{"formula": "a single Cu adatom at a B step (with a triangular microfacet) of Zn(0001)", "xc": "transition-state theory on RPBE with r²SCAN+rVV10's prefactor", "remark": "the same calculation in r2SCAN+rVV10 missed its lab check on barriers; only a scale, as the barrier is under 3 kT", "hop frequency per pathway on the terrace at 25 °C [s⁻¹]": 4.4e+11, "hop frequency per pathway on the terrace at 100 °C [s⁻¹]": 6.2e+11, "hop frequency per pathway on the terrace at 250 °C [s⁻¹]": 9.2e+11, "hop frequency per pathway on the terrace at 400 °C [s⁻¹]": 1.1e+12}
{"formula": "isolated Sn adatom on Hf(0001) at an A step (square microfacet)", "xc": "transition-state theory on PBEsol", "remark": "the same calculation in r2SCAN+rVV10 missed its lab check on barriers; only a scale, as the barrier is under 3 kT", "hop frequency per pathway on the terrace at 400 °C [s⁻¹]": 1.2e+11}
{"formula": "a single Cu adatom at an A step (with a square microfacet) of Re(0001)", "xc": "transition-state theory on RPBE with r²SCAN+rVV10's prefactor", "remark": "the same calculation in r2SCAN+rVV10 missed its lab check on barriers", "hop frequency per pathway on the terrace at 25 °C [s⁻¹]": 6.7e+09, "hop frequency per pathway on the terrace at 100 °C [s⁻¹]": 2.2e+10, "hop frequency per pathway on the terrace at 250 °C [s⁻¹]": 8.2e+10}
{"formula": "single Al atom adsorbed at a close-packed step of Rh(100)", "xc": "transition-state theory on RPBE with PBEsol's prefactor", "remark": "the same calculation in r2SCAN+rVV10 missed its lab check on barriers", "hop frequency per pathway on the terrace at 25 °C [s⁻¹]": 0.0016, "hop frequency per pathway on the terrace at 100 °C [s⁻¹]": 2.2, "hop frequency per pathway on the terrace at 250 °C [s⁻¹]": 8700, "hop frequency per pathway on the terrace at 400 °C [s⁻¹]": 860000}
{"formula": "individual Sb adatom at the Al(111) B-step with triangular microfacets", "xc": "transition-state theory on PBEsol with r²SCAN+rVV10's prefactor", "remark": "the same calculation in r2SCAN+rVV10 missed its lab check on barriers", "hop frequency per pathway on the terrace at 25 °C [s⁻¹]": 1.5e+09, "hop frequency per pathway on the terrace at 100 °C [s⁻¹]": 6.6e+09, "hop frequency per pathway on the terrace at 250 °C [s⁻¹]": 3.4e+10, "hop frequency per pathway on the terrace at 400 °C [s⁻¹]": 8.5e+10}
{"formula": "a single Zr adatom at a close-packed step of Mo(110)", "xc": "transition-state theory on r²SCAN+rVV10", "remark": "this method missed its lab check on barriers; the slab's magnetism may be an artefact", "hop frequency per pathway on the terrace at 25 °C [s⁻¹]": 8.3e+06, "hop frequency per pathway on the terrace at 100 °C [s⁻¹]": 9.6e+07, "hop frequency per pathway on the terrace at 250 °C [s⁻¹]": 1.6e+09, "hop frequency per pathway on the terrace at 400 °C [s⁻¹]": 7.5e+09}
{"formula": "Os/Os(0001), single adatom at a B-type step", "xc": "transition-state theory on RPBE with r²SCAN+rVV10's prefactor", "remark": "the same calculation in r2SCAN+rVV10 missed its lab check on barriers", "hop frequency per pathway on the terrace at 25 °C [s⁻¹]": 0.077, "hop frequency per pathway on the terrace at 100 °C [s⁻¹]": 43, "hop frequency per pathway on the terrace at 250 °C [s⁻¹]": 59000, "hop frequency per pathway on the terrace at 400 °C [s⁻¹]": 3.3e+06}